DFT results

r2SCAN gives Va_V[0] in trigonal VMoP2 in P-3m1 (supercell size: 36 atoms, reference: pure elements) a defect formation energy of 2.78 eV. rVV10 predicts that Sb_W (site 3 of 3) in monoclinic TaW3S4Se4 in Pm (1 in every 6 substituted) has a substitution energy of 4.22 eV. HSE06 predicts that monoclinic InAl3P2As2 in Cm has a calculated band gap of 2.17 eV. WC gives monoclinic Nb2Mo2CN3 in P2/m a density of states within about 0.2 eV of the Fermi level of 0.278 states/eV per atom. HSE06 predicts that the (11-20) hexagonal Hf4AuGeN2 surface in P-6m2 (film 4.8 angstroms in thickness) has a work function of 3.44 eV. r2SCAN predicts that the (100) tetragonal LiBaBi surface in P4/nmm (film 10.0 angstroms in thickness) has an ionization energy of 3.08 eV. HSE06 gives Va_N[0] (site 8 of 8) in monoclinic In6GaAlN8 in Pm (supercell size: 32 atoms, reference: pure elements) (remark: doubtful: it includes the strain energy of another functional's geometry) a defect formation energy of 1.75 eV. PBEsol predicts that the (110) monoclinic NaSnF2Cl surface in P21/m (film 10.0 angstroms in thickness) has a mean distance to the nearest neighbour of 2.254 Å, a distance between the film's outermost nuclei of 10.61 Å and a shortest distance between two atoms of 2.058 Å. r2SCAN+D3(BJ)-ATM predicts that the (11-20) trigonal Ba2Zn2O2SeTe surface in P3m1 (film 6.3 angstroms in thickness) has an electron affinity of 1.88 eV. HSE06 gives Va_Sr[0] in hexagonal Sr2CoCuP2 in P-6m2 (24 atoms/cell) (remark: doubtful) a net spin moment of the cell of 7 μB. r2SCAN+D3(BJ) gives a sheet of MoReSe4 in Pmmn (1 layer) a work function of 4.45 eV. r2SCAN+D3(BJ) gives Te_Se (site 2 of 3) in a sheet of ordered MoS0.5Se1.5 (1 in every 18 substituted) (remark: doubtful) an electron affinity of 4.27 eV.